Computed values

Task: estimate the DFT-LDA result for monoclinic Sn2SiSe3S in Cm, monoclinic (Cm configuration, 56% heteroatomic pairs).
Answer: computed bandgap 0.57 eV

Q: What does rVV10 give for tetragonal Mn-Ir-Tl-Al compound Mn2Ir4TlAl in P4/mmm, tetragonal (remark: not the ground state)?
A: The elastic stiffness c13 is 156.3 GPa, the elastic stiffness c33 is 275.4 GPa, the elastic stiffness c44 is 80.50 GPa, the maximum local spin moment is 3.727 μB, the μ_orb of the most magnetic element is 0.083 μB and the VRH Poisson's ratio is 0.312.

Q: What does OFR2 give for tetragonal Rb2BaPtO4 (rubidium barium platinum oxide) in I-4m2, tetragonal?
A: The atomic volume is 18.2 Å³ per atom.

Task: estimate the r2SCAN meta-GGA result for orthorhombic Mg2La3YO8 (magnesium lanthanum yttrium oxide) in Amm2, orthorhombic.
Answer: conduction-band effective mass 0.55 m₀

Q: What does DFT (PBEsol) give for tetragonal Ti-Cr-Zn compound Ti2CrZn in P4/mmm, tetragonal?
A: The N(E) within ~0.2 eV of EF is 0.958 states/eV per atom, the average Fermi velocity is 2.830 10⁵ m/s, the arithmetic mean of the Voigt and Reuss shear moduli is 43.91 GPa, the polycrystalline Young's modulus (Hill) is 119.5 GPa, the elastic stiffness c11 is 231.1 GPa and the elastic stiffness c12 is 118.3 GPa.

Q: What does r2SCAN meta-GGA give for rhombohedral Ga in R-3m, rhombohedral (-2.25% (0001) biaxial strain, out-of-plane dimension fixed)?
A: The average nearest-neighbor distance is 2.486 Å, the smallest first-neighbour distance of gallium is 2.385 Å and the longest center-to-vertex distance in the Ga coordination polyhedron is 2.643 Å.

Task: estimate the r2SCAN meta-GGA result for triclinic CdBiAsO5 in P-1, triclinic.
Answer: computed direct gap Eg,dir 3.778 eV

Task: estimate the DFT (PBEsol) result for tetragonal Pt-Cu-Ni-Al compound Pt3CuNiAl3 in I4mm, tetragonal.
Answer: atomic volume 13.8 Å³ per atom

Task: estimate the TM result for A15 V3Si in Pm-3n (+2.25% shear strain between [110] and [001]) (remark: doubtful: the cell may not be fully relaxed).
Answer: N(E) within ~0.2 eV of EF 1.449 states/eV per atom, strain energy 1.607 meV/atom and shearing stress (τ) 1.289 GPa

Task: estimate the r2SCAN meta-GGA result for monoclinic Cu2Tl2SiGeSe8 in C2, monoclinic.
Answer: hole eff. mass (directional harmonic avg.) 0.253 m₀

Q: What does TASK give for hexagonal CaCdPH in P6_3mc, hexagonal (biaxial ε∥ = +2%, (0001) plane)?
A: The hole eff. mass (directional harmonic avg.) is 0.930 m₀.

Task: estimate the rev-vdW-DF2 result for trigonal Mo2Re2S7Se in P3m1, trigonal.
Answer: N(E) within ~0.4 eV of EF 0.486 states/eV per atom

Task: estimate the DFT (PBEsol) result for orthorhombic Al3As2Sb in Immm, orthorhombic (remark: without LO-TO splitting).
Answer: ω_max(Γ) 293 1/cm

Task: estimate the PET-MAD-S 1.6 (machine-learned potential) result for trigonal Hf3NbC2Si2 in P-3m1, trigonal (P-3m1 configuration, 0% heteroatomic pairs).
Answer: atomic volume 15.1 Å³ per atom

Task: estimate the HSE06 hybrid DFT result for Ba2SrWSe6 in C2/m.
Answer: atomic volume 30.3 Å³ per atom

Task: estimate the r2SCAN meta-GGA result for tetragonal CoPt5Si3 (cobalt platinum silicide) in I-4m2, tetragonal.
Answer: bulk elastic modulus 229 GPa

Q: What does DFT (PBEsol) give for MnFe2MgN in P4/mmm (+2% biaxial strain in the (001) plane)?
A: The strain along the (001) plane normal is -1.094 %.

Task: estimate the PBEsol+D3(BJ) result for monoclinic C10H8N2 in P2_1/c, monoclinic (pressure: 4.5 GPa).
Answer: conduction-band effective mass 4.01 m₀

Task: estimate the BEEF-vdW result for ZrPt2Ge3 in I4/mmm.
Answer: computed bandgap 0.00 eV

Task: estimate the DFT (PBEsol) result for trigonal Au-Ni compound Au7Ni2 in P-31m, trigonal (-0.5% [1-100] uniaxial strain).
Answer: N(E) within ~0.2 eV of EF 0.611 states/eV per atom, strain energy 0.129 meV/atom and longitudinal stress in uniaxial tension (+) or compression (−) -0.501 GPa

Q: What does mBJ give for ScHI2 in R3m (+3% shear strain between [1-100] and [0001]) (remark: doubtful)?
A: The conduction-band effective mass is 1.41 m₀.

Q: What does r2SCAN+D3(BJ) give for rhombohedral Sb2S2Se in R-3m, rhombohedral?
A: The ΔHf is -0.27 eV/atom.

Task: estimate the HSE06 hybrid DFT result for tetragonal LaAgSbF in P4/nmm, tetragonal (-1% [001] uniaxial strain).
Answer: computed direct gap Eg,dir 0.272 eV

Task: estimate the r2SCAN meta-GGA result for CdZn3SnO6 in R3m (+6.75% shear strain between [1-100] and [0001]).
Answer: computed direct gap Eg,dir 0.250 eV

Q: What does DFT (PBEsol) give for cubic IrBiS (iridium bismuth sulfide) in P2_13, cubic (-2.4% [001] uniaxial strain)?
A: The conduction-band effective mass is 0.38 m₀.

Q: What does DFT (PBEsol) give for monoclinic Pb2Hf2ZrO8 (lead hafnium zirconium oxide) in C2/m, monoclinic?
A: The ΔHf is -2.80 eV/atom.

Q: What does r2SCAN meta-GGA give for monoclinic Cu4SiGeTe6 in Cm, monoclinic (biaxial ε∥ = -2.4%, (100) plane)?
A: The lattice parameter a is 7.364 Å, the lattice constant b is 12.28 Å, the unit cell dimension c is 7.112 Å, the mass density is 6.061 g/cc, the average nearest-neighbor distance is 2.524 Å and the smallest first-neighbour distance of germanium is 2.576 Å.

Task: estimate the DFT (PBEsol) result for In2Ga3As2Sb3 in R3m.
Answer: atomic volume 28.5 Å³ per atom

Q: What does HSE06 hybrid DFT give for monoclinic Si2H2Cl4 in P2_1/c, monoclinic (constrained to the Ge2H2Cl4 lattice)?
A: The computed bandgap is 5.73 eV.

Q: What does HSE06+D3(BJ) give for monoclinic C6H21BN3P in Cc, monoclinic?
A: The computed direct gap Eg,dir is 6.238 eV.

Q: What does r2SCAN meta-GGA give for tetragonal BaLu2PdO5 (barium lutetium palladium oxide) in P4/mbm, tetragonal?
A: The conduction-band effective mass is 1.90 m₀.

Q: What does BEEF-vdW give for cubic Pd3Se4 (palladium selenide) in Fd-3m, cubic?
A: The N(E) within ~0.4 eV of EF is 0.567 states/eV per atom.